DFT results

Q: What does r2SCAN+rVV10 give for PbO [P63mc]?
A: The density is 8.86 g/cm³.
Experiment gives PbO (phase not stated) a density of 9.6 g/cm³.

Q: What does r²SCAN give for Pr2Fe17C3 [R-3m]?
A: The mean Bader charge (Pr) is 1.58 e, the mean Bader charge (Fe) is 0.06 e and the mean Bader charge (C) is -1.39 e.

Q: What does r²SCAN give for lithium protactinium titanium selenide (Li$_2$PaTiSe$_4$) [P2/m, #10]?
A: The formation energy is -1.5 eV per atom.

Task: estimate the r²SCAN result for intermetallic Ba$_3$Ir$_4$In$_4$ [I$\bar{4}$3m, #217].
Answer: shear modulus 34.2 GPa, Young's modulus 90.1 GPa, Poisson ratio 0.32, density 9.56 g/cm³, hydrostatic bulk modulus 82.5 GPa and universal anisotropy index 0.16

Q: What does r²SCAN give for zirconium iron arsenide (Zr$_3$Fe$_4$As$_4$) [Pm, #6]?
A: The electrons per atom (filled shells, Zr 4d) is 3.2, the band centre from the Fermi level (filled shells, Zr 4d) is -2.80 eV, the electrons per atom (filled shells, Fe 3d) is 6.7, the band centre from the Fermi level (filled shells, Fe 3d) is -2.78 eV, the electrons per atom (filled shells, As 4s) is 1.6 and the band centre from the Fermi level (filled shells, As 4s) is -12.09 eV.

Task: estimate the r2SCAN+rVV10 result for K3OAt [Pm-3m].
Answer: nearest neighbours (K–O) 2.65 Å and nearest neighbours (K–At) 3.75 Å

Task: estimate the r²SCAN result for intermetallic Ca$_2$CuAg [P2$_1$/m, #11] (remark: metallic, and in good metals electrons carry most of the heat).
Answer: bulk over shear modulus 2.25, longitudinal sound speed 3.89 km/s, transverse sound speed 2.06 km/s, mean sound speed 2.30 km/s, Debye temperature 233 K and minimum lattice thermal conductivity 0.52 W/(m K)

Q: What does r²SCAN give for rhombohedral potassium iodate [R3m, #160]?
A: The mean Bader basin volume (K) is 20.9 Å³, the mean Bader basin volume (I) is 15.4 Å³ and the mean Bader basin volume (O) is 17.7 Å³.

Q: What does r²SCAN give for zirconium palladium antimonide (ZrPdSb$_2$) [P4/nmm, #129]?
A: The shear modulus is 39.5 GPa, the Young's modulus is 106 GPa, the Poisson ratio is 0.33, the density is 8.62 g/cm³, the hydrostatic bulk modulus is 106 GPa and the universal anisotropy index is 0.29.

Q: What does r2SCAN+U give for Bi3FeCr2O12 [C2/c]?
A: The electron effective mass is 4.10 electron masses.

Task: estimate the r²SCAN result for intermetallic LaY$_4$Ag$_5$ [P4/mmm, #123].
Answer: states at the Fermi level per eV per atom of its element (La 5d) 1.31, states at the Fermi level per eV per atom of its element (La 4f) 0.10, states at the Fermi level per eV per atom of its element (Y 4d) 0.76 and states at the Fermi level per eV per atom of its element (Ag 4d) 0.057

Q: What does r²SCAN give for francium neptunium oxide (FrNp$_3$O$_9$) [P2/m, #10]?
A: The volume is 18 Å³ per atom.